First-principles data

[DFT-r2SCAN] GaAs (F4̄3m, #216), Li_i at the Ga core of the perfect 60° dislocation, Burgers vector 1/2⟨110⟩, line along ⟨110⟩, glide plane (111), core structure: glide set, with a 5/7 ring and a single period, one defect per 16.0 Å of line: Li nearest-neighbour distance at the dislocation core (q = +1) = 2.52 Å, Löwdin charge on Li at the dislocation core in charge state +1 = 0.75 e, distance from the dislocation core center to the most stable site, q = +1 = 7.8 Å, excess Voronoi volume, in the undecorated dislocation core, of the lowest-energy site for defect charge +1 = 5.3 %